1. TiCoSi (Pnma), (101) surface: RPBE (remark: on (101), next to Co and Ti) energy of NH3's fragments side by side in RPBE -1.93 eV
2. Y₄ZrN₅ (I4/m, no. 87), (0 0 1) facet: RPBE (remark: on (001), N next to Y, H to N) energy of NH3's fragments side by side in RPBE -0.42 eV